First-principles data

When P substituting for Se (site 2 of 3) in ZrPt2Se6 (P-3m1) (1 in 24) is calculated with r2SCAN+D3(BJ), the lattice constant a is 3.741 Å, the lattice constant c is 16.45 Å, the mean distance from the doped site to its 3 nearest neighbours is 2.401 Å and the change in volume per atom is -1.490 %.